Computed values

r2SCAN with HSE06 band edges run on zircon-type VScO4, Sc antisite on the vanadium site, under the most favorable growth conditions for the defect finished: formation energy at the VBM for charge state +4 = 0.49 eV, formation energy at the VBM for charge state +3 = 0.56 eV, formation energy at the VBM for charge state +2 = 1.84 eV, formation energy at the VBM for charge state +1 = 2.95 eV, formation energy at the VBM for charge state -2 = 8.27 eV
r²SCAN run on rhombohedral Ta2Li16ON8 (10-14) surface (R-3), outermost layer Li2N, subsurface Li finished: outward displacement of the outermost N atoms relative to the slab centre = -0.14 Å
PBE0 run on bixbyite In2O3 (Ia-3), H at an interstitial site adjacent to W at the In position finished: binding energy of the complex for W_In^+3 + H_i^+1 -> (W_In-H_i)^+4 (> 0 is attractive) = -0.89 eV
r2SCAN with HSE06 band edges run on orthorhombic Mg3Cs4H10 (Cmce), Cu at the Mg position, 4a position with (x, y, z) = (0, 0, 0) (remark: further charges may be stable) finished: (+3/+2) charge transition level above the VBM = 0.54 eV, (+3/+2) charge transition level below the CBM = 3.73 eV, (+2/+1) charge transition level above the VBM = 0.64 eV, (+2/+1) charge transition level below the CBM = 3.63 eV, (+1/-1) charge transition level above the VBM = 2.61 eV, (+1/-1) charge transition level below the CBM = 1.66 eV
r²SCAN run on orthorhombic Ir3Mo2B5 (011) surface (Imm2), outermost layer Mo, subsurface B, Ir, B, Mo and B finished: work function Φ = 4.98 eV
HSE run on CaAlO(BO3) (Ccc2), (130) surface, ending in O over O (out of 3 O), CaAl, AlO, O2B, 2 O (out of 3 O), O and CaB, from the bulk band edges finished: ionization energy = 8.84 eV
r2SCAN+rVV10 with HSE06 band edges run on orthorhombic Ga2BaSe4 (Cccm), Se antisite on the Ga site, under the most favorable growth conditions for the defect finished: formation energy at the VBM for charge state -3 = 7.74 eV
r2SCAN+rVV10 with HSE06 band edges run on orthorhombic AlYSr2Te5 (Cmc2_1), Te monovacancy, 4a position (0, 0.5, 0.42), optimal growth conditions for forming this defect (remark: further charges may be stable) finished: formation energy (E_F = E_g/2) = 1.54 eV
r²SCAN run on CrSnO4 (Cmmm), (100) surface, ending in O over CrSnO2 finished: m_loc of the uppermost Cr sites = 1.88 μB
r2SCAN with HSE06 band edges run on chalcopyrite InGaP2 (I-42d), P vacancy finished: number of singly occupied orbitals in the +1 charge state = 0.00, number of singly occupied orbitals in the 0 charge state = 1, number of singly occupied orbitals in the -1 charge state = 0.00, number of singly occupied orbitals in the -2 charge state = 1
r2SCAN with HSE06 band edges run on wolframite-type VInO4 (P2/c), Sn at the In position (remark: further charges may be stable) finished: (+1/0) charge transition level above the VBM = 2.69 eV, (+1/0) charge transition level below the CBM = 0.35 eV
r2SCAN+rVV10 with HSE06 band edges run on hexagonal MoW2Se6 (P-6m2) (remark: only lower bounds) finished: Fermi-level limit for hole doping measured upward from the top of the valence band = -2.16 eV, E_C − E_F at the n-type dopability limit = -0.72 eV